Calculated properties

[transition-state theory on optB88-vdW//r2SCAN+rVV10 (no better than guessing on published processes)] bare C54-TiSi₂(001) surface relative to amorphous SiO₂ (OH density 4.1 nm⁻²), initial uptake of tetrakis(dimethylamido)molybdenum with no inhibitor, p_precursor = 10 Pa (remark: r2SCAN+rVV10 missed its lab check on sticking probabilities; first steps on ideal surfaces, not a film's selectivity; one patch of a glass that a learned potential made; the slab has a lower form; this approach missed its lab check on selectivity; uptake on SiO2 may be too high; uptake on TiSi2(001) may be too high): log10 of the uptake rate on TiSi₂(001) over that on SiO₂ at 150 °C = 0.0, log10 of the uptake rate on TiSi₂(001) over that on SiO₂ at 250 °C = 0.0, log10 of the uptake rate on TiSi₂(001) over that on SiO₂ at 350 °C = 0.0